Simulation summary

Task: estimate the DFT (PBEsol) result for a V_U⁰ center in U2PtC2 (No. 139) (supercell size: 25 atoms).
Answer: DOS near EF (about ±0.4 eV) 1.681 states/eV per atom, spin polarisation near the Fermi level 43.69 %, M_tot per cell 8.081 μB and largest local magnetic moment (spin contribution) 0.858 μB

Task: estimate the DFT (PBEsol) result for Ga4N2PAs (No. 6).
Answer: DOS near EF (about ±0.4 eV) 0.102 states/eV per atom

Task: estimate the vdW-DF2 result for a V_Mo⁰ center in Ba2MoO4 (No. 139) (supercell size: 35 atoms).
Answer: DOS near EF (about ±0.4 eV) 0.324 states/eV per atom

Q: What does r²SCAN+D3(BJ) give for VTaO4 (No. 119)?
A: The DOS near EF (about ±0.4 eV) is 0.264 states/eV per atom, the spin polarisation near the Fermi level is 95.92 % and the largest local magnetic moment (spin contribution) is 1.661 μB.

Task: estimate the rev-vdW-DF2 result for MoVSe3Te (No. 156).
Answer: DOS near EF (about ±0.4 eV) 0.386 states/eV per atom, spin polarisation near the Fermi level -24.20 % and largest local magnetic moment (spin contribution) 0.844 μB

Q: What does DFT (PBEsol) give for a neutral Pd vacancy in PtPdNi4 (F-43m) (24-atom cell)?
A: The DOS near EF (about ±0.4 eV) is 1.722 states/eV per atom, the spin polarisation near the Fermi level is -52.31 %, the M_tot per cell is 12.06 μB and the largest local magnetic moment (spin contribution) is 0.695 μB.

Q: What does r²SCAN+D3(BJ) give for PdZn3 (No. 139)?
A: The DOS near EF (about ±0.4 eV) is 0.220 states/eV per atom.

Task: estimate the WC result for Ti5V3O16 (No. 1).
Answer: DOS near EF (about ±0.4 eV) 0.253 states/eV per atom, spin polarisation near the Fermi level 94.07 % and largest local magnetic moment (spin contribution) 0.976 μB